Mo at the symmetric tilt GB in hcp Ru with boundary plane (10-11) and tilt axis [1-210], GB solute coverage = 1.52 atoms nm⁻² | RPBE (remark: the same calculation in r2SCAN missed its lab check) | segregation energy at the most stable site, relative to the most stable site in bulk Ru (negative = bound) -0.21 eV